- monoclinic NaAlSnTe2Se2 (#5): AM05 calculated energy gap 1.6 eV